According to r2SCAN+rVV10, a hole trapped by its own lattice distortion in Cs2H12N6Sn (P-3, No. 147) has a barrier height for site-to-site hopping of 0.20 eV.
According to r²SCAN, a hole trapped by its own lattice distortion in GaInO3 (R-3, No. 148) has a barrier height for site-to-site hopping of 0.09 eV.